DFT results

According to PET-OMAD-S+D3(BJ) (machine-learned potential), Sr2GeI6 (space group R-3m) has a frequency of the lowest Γ-point optical mode (negative values denote imaginary frequencies) of 18.64 cm⁻¹.